At the MEAM (force field) level, rocksalt niobium monocarbide (-0.8% equibiaxial strain in (001)) shows a lowest zone-center optical phonon frequency (negative if imaginary) of 513.0 1/cm.
According to SevenNet-l3i5+D3(BJ) (machine-learned potential), K2CdF2I2 in P4/mmm has a lowest zone-center optical phonon frequency (negative if imaginary) of 38.90 1/cm.
At the PBEsol level, GaAl2 in I4/mmm (at 7.5 GPa) shows a lowest zone-center optical phonon frequency (negative if imaginary) of 114.5 1/cm.
At the PBEsol level, an ultrathin sheet of germanium monoselenide (uniaxial ε = +2.25% along the shortest lattice translation) shows a lowest zone-center optical phonon frequency (negative if imaginary) of 22.25 1/cm.
At the PBEsol level, Pt2SbAs in P-6m2 shows a lowest zone-center optical phonon frequency (negative if imaginary) of 51.03 1/cm.
At the PBEsol level, cubic barium tin oxide (+1% strain applied along the [111] axis) shows a lowest zone-center optical phonon frequency (negative if imaginary) of 117.2 1/cm.
At the MACE-MPA-0 (machine-learned potential) level, NiAg9 in P-6m2 shows a lowest zone-center optical phonon frequency (negative if imaginary) of 20.68 1/cm.
According to PET-OMAD-S (machine-learned potential), WRu3 in R-3m has a lowest zone-center optical phonon frequency (negative if imaginary) of -227.8 1/cm.
According to SevenNet-l3i5 (machine-learned potential), AlGaSb2 in P4/mmm has a lowest zone-center optical phonon frequency (negative if imaginary) of 29.56 1/cm.
According to r2SCAN+rVV10, Sn2InTaO6 in P4/mmm has a lowest zone-center optical phonon frequency (negative if imaginary) of -229.8 1/cm.
At the MACE-MPA-0 (machine-learned potential) level, Ni2CuAg in F-43m shows a lowest zone-center optical phonon frequency (negative if imaginary) of 142.5 1/cm.
At the PET-OMat-S (machine-learned potential) level, cubic Laves phase SrPd2 shows a lowest zone-center optical phonon frequency (negative if imaginary) of 80.26 1/cm.
According to LDA, TaNb2C3 in Immm (-1% biaxial strain in the (001) plane) has a lowest zone-center optical phonon frequency (negative if imaginary) of 143.6 1/cm.
At the PBE level, NbNO in I4_1md (at a pressure of 16 GPa) shows a lowest zone-center optical phonon frequency (negative if imaginary) of 84.46 1/cm, an average electronic part of the relative permittivity of 9.202 and a directionally averaged long-wavelength refractive index of 3.034.
At the PBE level, PbFCl-type SrFI shows a lowest zone-center optical phonon frequency (negative if imaginary) of 47.44 1/cm, an average electronic part of the relative permittivity of 3.200, a directionally averaged long-wavelength refractive index of 1.789 and a linear birefringence (e-ray index minus o-ray index) of -0.144.
According to PBE, BiPO4 in I41/amd has a lowest zone-center optical phonon frequency (negative if imaginary) of 74.51 1/cm.